Within HSE06, the In–Ga complex (In_Sn–Ga_Sn) in rutile SnO2 (charge -1, spin 1/2, about Cs symmetry, nucleus: O with 1 Ga at 2.13 Å, 1 Sn at 2.16 Å and 1 In at 2.28 Å, with the most spin) is found to have a net p spin on the atom (in its PAW sphere) of 0.724 electrons. Within rev-vdW-DF2, the band of the rock of NH2 bonded to Al and N (mixed with the twist of NH2 bonded to Al and N; one mode per cell) at the reacting site after the step N2H4(g) → N2H3* + H* (at two bonded surface atoms (bare Al and bare N)) on clean (10-10) surface of AlN (slab model with a cell area of 1.2 nm²) (remark: not checked against measurements; the product may have lower forms) is found to have an infrared intensity (per cell, field normal to the surface) of 0.1 km/mol. the reaction 1/2 [RhCl(PF3)2]2(g) + 1/10 Si2H6(g) → Rh(s) + 2 PF3(g) + 1/5 SiCl2(g) + 3/5 HCl(g) was studied in ωB97M-V with measured sublimation enthalpies (remark: this method missed its lab check), where its reaction enthalpy at 298 K equals 0.59 eV. An isolated 0.4 nm thick (001) slab of Pt2Si (I4/mmm) (3 atomic layers, Si-terminated on both sides, T = 300 K, transport along [010]) was studied in RPBE on rescaled r2SCAN geometries (remark: not checked against measurements), where its ballistic conductance per width (Fermi level shifted by -0.2 eV) equals 1.37 G₀/nm, its ballistic conductance per width (Fermi level shifted by -0.1 eV) equals 1.48 G₀/nm, its ballistic conductance per width (Fermi level shifted by +0.1 eV) equals 1.63 G₀/nm and its ballistic conductance per width (Fermi level shifted by +0.2 eV) equals 1.68 G₀/nm. Within a mean-field microkinetic model on rev-vdW-DF2 (worse than guessing on published processes), CoSi2 thermal ALD with alternating Co(CO)3(NO) and SiH2Cl2 pulses, Co(CO)3(NO) first, on CoSi2(110) with mixed Co–Si termination (doses: 10 Pa for 2 s then 100 Pa for 10 s, with 5 s purges) (remark: this model missed its lab check; the model has no sink for the precursor's carbon, so any that stays limits growth; some by-products' volatility is assumed; saturation is unsure, as dense layers rebuild the surface; no growth of CoSi2, with solid Si3N4 favoured; that may be false, as this functional puts deposition too far uphill) is found to have a net Co growth per cycle (300 °C) of 0.00 atoms/nm² and a net Si growth per cycle (300 °C) of 0.0072 atoms/nm². Within PBEsol ΔSCF on HSE06 geometries, a Zr atom (bonded to 6 O at 2.01 to 2.18 Å; 2.7 Å from the defect's centre; 3.0 Å into the amorphous ZrO2 from the interface) at interstitial H (charge +1; 4.1 Å into the amorphous ZrO2 from the interface) in a stack of amorphous ZrO2 film on amorphous Al2O3 (remark: atoms' shifts narrowly missed their lab check; one small model of the interface) is found to have a core-level Zr 3d binding-energy shift (relative to the mean line inside the amorphous ZrO2 without the defect) of 0.08 eV, an initial-state part of the Zr 3d shift (relative to the mean line inside the amorphous ZrO2 without the defect) of -0.05 eV and a final-state (screening) part of the Zr 3d shift (relative to the mean line inside the amorphous ZrO2 without the defect) of 0.13 eV. Within transition-state theory on rev-vdW-DF2//r2SCAN+rVV10, the reaction O-H* + ZrCp(NMe2)3 → O-Zr(C5H5)(NMe2)2* + HNMe2 (first ligand exchange) on hydroxylated monoclinic HfO2(-111), with 2.3 terminal OH, 2.3 bridging OH and 2.3 H2O per nm² (1.31 nm² cell) (remark: r2SCAN+rVV10 missed its lab check on barriers) is found to have a log10 of the rate constant of crossing the barrier in s⁻¹ (from the adsorbed state, 100 °C) of 10.4, a log10 of the rate constant of crossing the barrier in s⁻¹ (from the adsorbed state, 200 °C) of 11.0, a log10 of the rate constant of crossing the barrier in s⁻¹ (from the adsorbed state, 300 °C) of 11.4 and a log10 of the rate constant of crossing the barrier in s⁻¹ (from the adsorbed state, 400 °C) of 11.6. Within r2SCAN+rVV10//rev-vdW-DF2, the reaction O2* → 2 O* on Si-terminated tetragonal WSi2(112) precovered with 12.9 O per nm² (1.24 nm² cell) (remark: the same calculation in rev-vdW-DF2 missed its lab check on clean surfaces' barriers; the surface itself rearranges; the layer rearranges into a higher form than its reference, and a lower one may exist; it may split as it lands; may include a further rebuilding of the surface) is found to have an activation barrier from the adsorbed reactant of 0.60 eV. Tantalum on the silicon sublattice at the Si-core 90° Shockley partial dislocation in SiC (F-43m) (Burgers vector 1/6⟨112⟩, line along ⟨110⟩, glide plane (111), core structure: glide set, with the double-period reconstruction, one defect per 12.3 Å of line) was studied in r2SCAN (remark: this method missed its lab check in Si), where its binding energy to the dislocation (positive if they attract, charge +1) equals 0.90 eV. Within HSE06 on HSE06+D3(BJ) geometries, an O atom (bonded to 1 S at 1.51 Å and 1 Al at 1.94 Å with an angle of 146°; 0.0 Å from the defect's centre; 0.1 Å into the amorphous Al2O3 from the interface) at an O dangling bond (backed by two Al) (charge +1; 0.1 Å into the amorphous Al2O3 from the interface) in a stack of a-Al2O3/ML-MoS2 (remark: one small model of the interface; includes a wider rearrangement of the stack; atoms move off their sites; the defect has rebonded away from its first site) is found to have an intrinsic-atomic-orbital (IAO) charge of O (ground state) of -0.79 e. The reaction Y(HCOO)2* + F* → Y vacancy + YF(HCOO)2(g) at a top Y atom (originally bonded to 8 F) on (010) YF3 (in-plane supercell area: 1.66 nm2) was studied in rev-vdW-DF2//r2SCAN+rVV10 (remark: not checked against measurements), where its desorption energy of the etch product equals 5.28 eV. Within r2SCAN ΔSCF on HSE06 geometries, an Al atom (bonded to 5 O at 1.75 to 1.98 Å; 2.5 Å from the defect's centre; 2.0 Å into the amorphous Al2O3 from the interface) at an O vacancy with added 2 H (charge +2; 1.0 Å into the amorphous Al2O3 from the interface) in a stack of (001)Si/Al2O3 structure (remark: atoms' shifts narrowly missed their lab check; one small model of the interface; includes a wider rearrangement of the stack; the passivant doesn't stay bonded at the defect; the frozen core made Al's shifts 12% off in test molecules) is found to have a core-level Al 2p binding-energy shift (relative to the mean line inside the amorphous Al2O3 without the defect) of 0.17 eV. Within r2SCAN on HSE06 geometries, the Si–La complex (Si_Al–La_Al) in alpha-Al2O3 (R-3c) (charge 0, spin 1/2, about C1 symmetry, nucleus: O with 1 Si at 1.69 Å and 3 Al at 1.89 to 2.10 Å, 1.69 Å from the atom with the most spin) (remark: this charge is never the stable one; in a test radical the isotropic part was over 25% off the all-electron value) is found to have an isotropic ¹⁷O hyperfine coupling a of -50.4 MHz and an axial ¹⁷O hyperfine coupling b (A∥ = a + 2b) of -5.08 MHz. Within r2SCAN+rVV10, monolayer GaS on a polar monolayer of CuBiP2S6 (√3×√3 on 1×1 cells, rotated by 30°, the polar layer strained to fit, as the polar layer's dipole switches from away from GaS to toward it) (remark: not checked against measurements) is found to have a change in energy of -1.11 meV/Å², a change in the electrostatic potential step (vacuum above minus below) of 0.611 V, a change in the conduction band offset (GaS's edge minus the polar layer's) of -0.300 eV and a change in the mean electrostatic potential at GaS's atoms relative to the polar layer's of 0.336 V. a Ga vacancy near the interface of HfO2 on GaN(0001) (0.9 Å into the GaN from interface 1, the Ga face, (0001), of GaN against HfO2, at a site bonded to 3 N + 1 O, Fermi level at the VBM of GaN, against α-Ga) was studied in HISS (remark: one site in one model; includes a wider rearrangement of the stack; a hybrid's energy for a metal is a doubtful reference; not checked against measurements), where its formation energy (charge 0) equals 7.25 eV. Sulfur trapped by the tantalum vacancy in TaSi2 (P6_222) (S with 5 Si and 1 Ta neighbors) was studied in RPBE on rescaled r2SCAN geometries (remark: not checked against measurements), where its binding energy of interstitial S to the vacancy (positive if they attract, without zero-point energy) equals 3.71 eV and its binding energy of interstitial S to the vacancy (positive if they attract, with zero-point energy from r2SCAN) equals 3.72 eV. Within r2SCAN+rVV10, a surface Zr atom (bonded to 6 O, and to Cl of the adsorbate; 1.3 Å below the adsorbate-free surface's top heavy atom; one of 2 alike) beside intact adsorbed MoOCl4 on clean m-ZrO2(-111) (θ = 0.75 nm⁻²) (remark: partly dissociated, with a bond stretched by over 18%) is found to have a shortest bond length Zr-O of 2.11 Å, a longest bond length Zr-O of 2.23 Å and a bond length Zr-Cl (to the adsorbate) of 2.68 Å. Within r2SCAN+rVV10, polar orthorhombic ZrO2 (space group Pca2_1) with 9.38% of the cations replaced by Ga and 9.38% by V (unstressed, disorder represented by a single Zr26Ga3V3O64 quasirandom cell) (remark: not checked against measurements; the polar phase is strongly distorted) is found to have a lattice constant a of 5.301 Å, a lattice constant b of 5.012 Å and a lattice constant c of 5.051 Å. an fcc Cu bicrystal with substitutional Se at its Σ5 (210)[001] symmetric tilt boundary (1 Se/(0.14 nm² GB), tension ⊥ GB, T = 0 K, fixed lateral cell, 30-site bicrystal, min. width 3.6 Å, GB–GB distance 12 Å, ε vs. clean bicrystal length, tension > 0) was studied in PBEsol, where its normal stress (at 0% strain) equals -6.8 GPa, its normal stress (at 3% strain) equals -1.1 GPa, its normal stress (at 6% strain) equals 3.3 GPa, its normal stress (at 9% strain) equals 7.4 GPa and its normal stress (at 10.5% strain) equals 8.9 GPa. Within RPBE//r2SCAN+rVV10, the reaction In(CH3)2* → InCH3* + CH3* (decomposition of an adsorbed fragment; the group's CH3 moves to a surface In atom that is three or more bonds from its site, and its In atom bonds to a surface N atom that is two bonds from its site) at two bonded surface atoms (In-H and N-In(CH3)2) on otherwise bare InN(10-10) (1.61 nm² simulation cell) (remark: r2SCAN+rVV10 missed its lab check on barriers; the surface rearranged as it relaxed) is found to have an activation barrier (from the start of the path) of 0.20 eV and a reverse barrier of 0.49 eV. The etch step (*N)2SiF2 + CHF3(g) → (*N)SiF3 + *N(CHF2) (CHF3 breaking the Si-N back bond; once the site has reacted with 1 HF; the site also has a dative bond to *NH2) on (0001)-oriented β-Si3N4 covered by NH2 and NH species at respective areal densities of 6.0 and 6.0 per nm² (lateral cell size: 1.50 nm²) was studied in r2SCAN+rVV10 (remark: not checked against measurements; other bonds change too), where its reaction energy (from the separated reactants to the product, at the best site found) equals -0.25 eV. Pt in an interstitial position (Pt_i) in B20 RuSi was studied in r2SCAN (remark: this charge state isn't settled), where its Bader charge of the Pt atom (defect charge 0) equals -2.24 e. Within r2SCAN, vanadium in an interstitial position in AlTa2C (P6_3/mmc) (remark: not checked against measurements) is found to have a solution energy (against bulk V) of 2.42 eV. Within HSE06, near-interfacial nitrogen vacancy in the SiO2/GaN(1-100) system (1.7 Å into the GaN from interface 1, site bonded to 4 Ga) (remark: one site in one model; one charge is only metastable; includes a wider rearrangement of the stack; this method missed its lab check; includes rebonding) is found to have a vertical level above valence band of GaN (charge -2 to -1) of 3.42 eV, a relaxation energy after the vertical transition (charge -2 to -1) of 0.84 eV and a mass-weighted displacement ΔQ between the charge states (-1/-2) of 12.1 amu^½ Å.